First-principles data

crystal	symmetry	functional	result
PdRhMnGe	I4̄m2	DFT (r2SCAN)	net spin moment 0.00 μB per atom
MgAg6Ga4	P-6m2	DFT (r2SCAN)	computed band gap Eg 0.00 eV